Cu4AgAl5 (P4/mmm) / AM05 / energy of formation -0.13 eV/atom
CdAl3N (Pm-3m) / MACE-MPA-0 (machine-learned potential) / energy of formation -0.17 eV/atom
MgHgF4 (P4/mmm) / DFT-LDA / energy of formation -2.57 eV/atom
Nb4SiC2P (P-6m2) / HSE06 hybrid DFT (remark: doubtful: it includes the strain energy of another functional's geometry) / energy of formation -0.82 eV/atom
ordered In0.5Ga0.5P0.75As0.25 (P-4m2) / HSE06 hybrid DFT / energy of formation -0.39 eV/atom
CsRb2LuI6 (R3) / SOGGA / energy of formation -1.58 eV/atom
HfSn2 (Cmcm) / r2SCAN meta-GGA / energy of formation -0.21 eV/atom
LiHfRhPb (F-43m) / RPA@r2SCAN / energy of formation -0.52 eV/atom